DFT results

Task: estimate the HSE06 result for ordered InAs0.875P0.125 (space group F-43m, cubic).
Answer: calculated band gap with spin-orbit coupling 0.42 eV

Q: What does r2SCAN give for PdIn (space group P213)?
A: The permittivity at 633 nm (ε1) is -8.8 and the permittivity at 633 nm (ε2) is 21.

Task: estimate the r2SCAN result for LiSc2TaN4 (space group Fmm2).
Answer: electrons per atom (filled shells, Sc 3d) 1.4, band centre from the valence band top (filled shells, Sc 3d) -2.99 eV, electrons per atom (filled shells, Ta 5d) 2.7, band centre from the valence band top (filled shells, Ta 5d) -3.76 eV, electrons per atom (filled shells, N 2p) 4.3 and band centre from the valence band top (filled shells, N 2p) -2.81 eV

Task: estimate the r²SCAN+rVV10 result for CsRb3K4I8 (space group R-3m, rhombohedral).
Answer: energy of formation -1.70 eV per atom

Q: What does HSE06 give for PbSn3Te4 (space group Pm-3m, cubic)?
A: The calculated least direct gap is 0.21 eV and the calculated band gap with spin-orbit coupling is 0.00 eV.

Q: What does r2SCAN give for Y3NiSn3 (space group C2/m, monoclinic)?
A: The energy of formation is -0.78 eV per atom.

Task: estimate the r2SCAN result for CaLaZn10 (space group Pmmm, orthorhombic).
Answer: shear modulus 45.9 GPa, Young's modulus 115 GPa, Poisson ratio 0.25, density 6.60 g/cm³, hydrostatic bulk modulus 76.3 GPa and universal anisotropy index 0.31

Q: What does r2SCAN give for IrPd3B2 (space group Pm, monoclinic)?
A: The states at the Fermi level per eV per atom of its element (Ir 5d) is 0.42, the states at the Fermi level per eV per atom of its element (Pd 4d) is 0.17 and the states at the Fermi level per eV per atom of its element (B 2p) is 0.13.

Q: What does r2SCAN give for kasolite (PbUSiO6·H2O)?
A: The electrons per atom (filled shells, Pb 6s) is 1.9, the band centre from the valence band top (filled shells, Pb 6s) is -5.02 eV, the electrons per atom (filled shells, Pb 6p) is 0.8, the band centre from the valence band top (filled shells, Pb 6p) is -2.99 eV, the electrons per atom (filled shells, U 6d) is 1.7 and the band centre from the valence band top (filled shells, U 6d) is -3.69 eV.

Q: What does r2SCAN give for the 121Sb Mössbauer effect in Co2IrSb6 (space group P-31m, trigonal)?
A: The isomer shift against InSb (Sb) is -0.52 mm/s, the quadrupole coupling (Sb) is -11.60 mm/s, the field gradient Vzz (Sb) is 26.5 ×10²¹ V/m² and the field gradient's asymmetry (Sb) is 0.25.

Q: What does r²SCAN+U give for Na2Tl2CoF6 (space group C2/m, monoclinic)?
A: The electrons per atom (filled shells, F 2p) is 5.7 and the band centre from the valence band top (filled shells, F 2p) is -3.53 eV.

Task: estimate the r2SCAN result for SrAgMgF6 (space group P4_2nm, tetragonal).
Answer: energy above hull 119 meV/atom, cohesive energy 4.32 eV/atom and density 4.19 g/cm³